crystal, system, theory, remark, isotropic ¹⁷O hyperfine coupling [MHz], principal ¹⁷O hyperfine value (smallest in size) [MHz], principal ¹⁷O hyperfine value (middle in size) [MHz], principal ¹⁷O hyperfine value (largest in size) [MHz]
"indium zinc oxide (amorphous, 5 In per 1 Zn)", "O atom (neighbours In at 2.03 Å (which has 5 O), In at 2.08 Å (4 O), In at 2.16 Å (6 O); 3.38 Å from the defect) at an O vacancy holding one H (charge 0; as H on metal; the missing O was bonded to 3 In; nearest metals In at 2.1 Å, In at 2.1 Å, In at 2.2 Å, In at 3.1 Å and Zn at 3.5 Å)", LAK on r2SCAN geometries, not checked against measurements; a learned potential made the glass; the structure isn't a minimum in HSE06; it may ionize in a larger cell; this form is never the stable one in HSE06, -61.5, -42.3, -43.0, -99.1
amorphous InGaZnO4 of low density (4.75 g/cm³), "O atom (neighbours Ga at 1.84 Å (which has 4 O), Ga at 1.86 Å (3 O), Zn at 1.91 Å (4 O); 2.99 Å from the defect) at an O vacancy with one H 3.6 Å away (charge 0; as H on metal; the missing O was bonded to 1 In, 2 Ga and 1 Zn; the metals nearest to the vacant site are Ga at 1.8 Å, Zn at 2.7 Å, Ga at 3.0 Å, Ga at 3.4 Å and Ga at 3.7 Å)", HSE06 on r2SCAN geometries, not checked against measurements; a learned potential made the glass; this form is never the stable one in HSE06, -94.0, -81.0, -81.0, -120
amorphous In-Ga-Zn oxide (In:Ga:Zn = 1:1:2), "O atom (neighbours Zn at 1.90 Å (which has 2 O), Ga at 1.97 Å (5 O), Zn at 2.07 Å (3 O), Zn at 2.16 Å (5 O); 2.45 Å from the defect) at an O vacancy with one H 3.4 Å away (charge 0; as H on metal; the missing O was bonded to 1 Ga and 3 Zn; the metals nearest to the vacant site are Zn at 1.8 Å, Ga at 1.8 Å, Zn at 2.9 Å, Zn at 3.4 Å and Zn at 3.4 Å)", r2SCAN, not checked against measurements; a learned potential made the glass; this form is never the stable one in HSE06, -35.8, -26.5, -26.7, -54.2
amorphous In-Ga oxide (In:Ga = 1:2), "O atom (neighbours Ga at 1.85 Å (which has 4 O), Ga at 1.89 Å (4 O), Ga at 1.99 Å (4 O); 2.43 Å from the defect) at an O vacancy holding one H (charge 0; as H on metal; the missing O was bonded to 3 Ga; nearest metals Ga at 1.6 Å, Ga at 1.9 Å, Ga at 2.3 Å, In at 3.3 Å and In at 3.7 Å)", r2SCAN, not checked against measurements; a learned potential made the glass; it may ionize in a larger cell; this form is never the stable one in HSE06, -90.0, -83.0, -84.0, -105
amorphous In-Ga-Zn oxide (In:Ga:Zn = 2:1:2), "O atom (neighbours Zn at 1.91 Å (which has 3 O), In at 2.23 Å (6 O), In at 2.24 Å (6 O); 2.44 Å from the defect) at an O vacancy with one H 3.3 Å away (charge 0; as H on metal; the missing O was bonded to 1 In, 1 Ga and 1 Zn; the metals nearest to the vacant site are In at 1.7 Å, Zn at 2.1 Å, In at 2.2 Å, Ga at 3.4 Å and In at 3.5 Å)", LAK on r2SCAN geometries, not checked against measurements; a learned potential made the glass; this form is never the stable one in HSE06, -29.9, -20.7, -20.8, -48.2